DFT results

When one excess In atom in hydrogenated a-Si with 10% H (total charge +2, EF halfway between the band edges, sample mean over cells with the metal at each cell's lowest-energy site) is calculated with DD-PBE0 on r²SCAN geometries (remark: not checked against measurements; a learned potential made the glass; charge or spin leaves the guest in some cells; the glass settled further in some cells), the solution energy relative to a free In atom is -1.14 eV.